Simulation summary

1. bare (110) face of NiAl, surface Al atom (bonded to 6 Ni and 2 Al, and to Cl of the adsorbate; 0.2 Å above the adsorbate-free surface's top heavy atom; one of 4 alike) beside intact adsorbed WCl5, coverage 1.08 × 10¹⁴ cm⁻²: PBEsol ΔSCF on r2SCAN+rVV10 geometries (remark: its lab check passed, but had no case like this; its calibration, in a metal, may not carry over) E_B(Al 2p3/2) (E_F = 0, calibrated to one experimental line) 72.71 eV